Formula; Case; Method; Remark; Photon energy at which the O K-edge absorption cross section first reaches 0.25 Mb [eV]; Spectral centroid Ec of the oxygen K-edge absorption in the range 528 to 548 eV [eV]; O K-edge XAS peak position (1st of 3 peaks) [eV]; Energy position of oxygen K-edge XANES peak 2 of 3 [eV]; O K-edge absorption peak energy (3rd of 3 peaks) [eV]
amorphous InGaZnO4 quenched at 270 K/ps; O atom (neighbours Zn at 1.92 Å (which has 4 O), Zn at 1.95 Å (4 O), In at 2.16 Å (5 O), In at 2.60 Å (5 O)), defect-free, quenched sample 4, rearranged to a lower form, 1 eV broadening, energy scale calibrated to ZnO's measured peak; r2SCAN with a full core hole; "such values missed their lab check; a learned potential made the glass"; 531.43; 538.49; 533.5; 537.3; 545.5